DFT results

| formula | symmetry | system | method | WF [eV] |
|---|---|---|---|---|
| Ti3P | Pnma | (210) surface | DFT-PBEsol | 3.57 |
| CsCl-type PdMg | - | (221) face | DFT-r2SCAN | 3.96 |
| Cr5ZnS6 | P-31m, #162 | (10-10) face | DFT-r2SCAN | 4.61 |
| Ir2ErLa | P4/mmm, #123 | (212) face | DFT-PBEsol | 3.07 |
| GaRu2Lu | Fm-3m, #225 | (210) face | DFT-r2SCAN | 3.55 |
| Be2OsRe3Zr3 | P4_322, #95 | (100) face | DFT-r2SCAN | 4.18 |
| GaW2Zr3C4 | P6_3/mmc, #194 | (21-30) face | DFT-r2SCAN | 3.62 |
| Zr6Al2O | Fm-3m | (110) surface | DFT-r2SCAN | 3.35 |